Relaxed structures from a DFT study of Cr on W's site at the top of the slip by 1/2[1-11] on (110) in W (Im-3m)

They can include metastable forms and reference structures, such as a clean host or a free molecule. Learned potentials proposed many of the starting structures, and made any amorphous part.

A guest at one site (CrW119, net moment 1.2 μB), relaxed in r2SCAN with the slip held:
120
Lattice="7.3183 -5.1748 0 1.8296 10.3497 0 0.4574 -1.2937 22.5901" pbc="T T T"
W 5.489 -3.881 1.031
W 1.83 -1.294 1.031
W 4.575 -1.294 1.031
W 7.319 -1.294 1.031
W 0.915 1.294 1.031
W 3.659 1.294 1.031
W 6.403 1.294 1.031
W 2.745 3.881 1.031
W 5.489 3.881 1.032
W 8.233 3.881 1.031
W 1.83 6.469 1.032
W 4.574 6.469 1.031
W 7.318 -5.175 3.276
W 3.659 -2.588 3.276
W 6.403 -2.587 3.275
W 2.745 0 3.275
W 5.489 0 3.276
W 8.233 0 3.276
W 1.83 2.588 3.276
W 4.574 2.588 3.276
W 7.319 2.587 3.277
W 3.658 5.175 3.278
W 6.403 5.175 3.276
W 2.744 7.762 3.276
W 5.487 -3.88 5.518
W 1.829 -1.295 5.516
W 4.574 -1.294 5.518
W 7.319 -1.293 5.517
W 0.915 1.294 5.516
W 3.661 1.293 5.518
W 6.405 1.294 5.518
W 2.744 3.88 5.519
W 5.489 3.881 5.519
W 8.233 3.882 5.519
W 1.83 6.469 5.521
W 4.573 6.468 5.518
W 7.321 -5.17 7.757
W 3.656 -2.584 7.754
W 6.411 -2.592 7.75
W 2.737 0.004 7.751
W 5.492 -0.003 7.754
W 8.235 -0.005 7.756
W 1.826 2.583 7.757
W 4.573 2.586 7.753
W 7.317 2.588 7.755
W 3.66 5.174 7.755
W 6.404 5.176 7.754
W 2.743 7.768 7.756
Cr 0.914 1.295 9.893
W 5.509 -3.877 9.98
W 1.82 -1.255 10.002
W 4.574 -1.293 9.987
W 7.328 -1.333 10.002
W 3.637 1.289 9.981
W 6.411 1.281 9.989
W 2.731 3.853 9.996
W 5.489 3.88 9.997
W 8.247 3.91 9.996
W 1.83 6.469 9.989
W 4.567 6.481 9.989
W 6.875 -3.872 12.352
W 3.2 -1.293 12.42
W 5.949 -1.295 12.422
W 2.271 1.283 12.354
W 5.027 1.298 12.413
W 7.771 1.296 12.424
W 1.373 3.898 12.436
W 4.114 3.882 12.425
W 6.863 3.881 12.426
W 3.207 6.468 12.423
W 5.951 6.465 12.414
W 2.285 9.038 12.435
W 7.778 -2.594 14.645
W 1.37 0.006 14.645
W 5.038 -2.592 14.65
W 4.11 0.005 14.651
W 6.857 0.002 14.664
W 3.198 2.586 14.653
W 5.944 2.587 14.661
W 8.691 2.586 14.665
W 2.287 5.176 14.665
W 5.033 5.175 14.66
W 7.779 5.176 14.653
W 4.12 7.761 14.664
W 6.862 -3.881 16.889
W 3.202 -1.293 16.89
W 5.946 -1.294 16.89
W 2.286 1.293 16.89
W 5.029 1.294 16.894
W 7.775 1.294 16.896
W 1.371 3.88 16.893
W 4.116 3.88 16.893
W 6.861 3.882 16.893
W 3.203 6.469 16.897
W 5.948 6.468 16.895
W 2.288 9.057 16.894
W 5.032 -2.587 19.134
W 7.775 -2.589 19.134
W 1.373 0.001 19.133
W 4.116 0 19.134
W 6.861 -0.001 19.135
W 3.201 2.588 19.134
W 5.946 2.587 19.135
W 8.69 2.588 19.135
W 2.287 5.174 19.135
W 5.032 5.175 19.135
W 7.776 5.175 19.135
W 4.117 7.763 19.135
W 6.861 -3.881 21.379
W 3.202 -1.293 21.38
W 5.946 -1.294 21.38
W 2.287 1.294 21.38
W 5.031 1.294 21.379
W 7.775 1.293 21.38
W 1.372 3.881 21.38
W 4.116 3.881 21.38
W 6.861 3.881 21.38
W 3.202 6.469 21.379
W 5.946 6.468 21.379
W 2.287 9.056 21.38
